DFT results

GW (G0W0 from PBE) gives GaAl3S6 (space group R3) a calculated band gap of 2.82 eV.
LDA predicts that InGaAl2P4 (indium gallium aluminum phosphide) (space group Pm, #6) has a calculated band gap of 1.22 eV.
GGA-PBE predicts that Pt2Ni2GeSi3 (space group Pm, #6) (uniaxial [010] strain of +1.5%, laterally clamped) has a calculated band gap of 0.00 eV.
LDA gives GaAl6N7 (gallium aluminum nitride) (space group R3m, #160) (+3% equibiaxial strain in (0001), other strain components zero) a calculated band gap of 2.92 eV.